Computed values

Compound	Symmetry	Case	Method	Calculated electronic band gap [eV]	measured
LN-type zinc tin trioxide	-	+1.5% equibiaxial strain in (11-20), other strain components zero	r²SCAN	1.72	unstrained ZnSnO3 (R3c): band gap = 3.4 eV
Pt5Ga3 intermetallic	#55	-	HSE	0.00	-